Calculations on gamma-CuTi-type TiAg (-0.8% uniaxial strain along [110]) with DFT (PBEsol) (remark: doubtful) yield an average Fermi velocity of 3.570 10⁵ m/s.
With optPBE-vdW, we obtain for BaNiO3-type BaTiSe3 (remark: doubtful) a mean density of states in a window of roughly ±0.2 eV centred on EF of 0.388 states/eV per atom.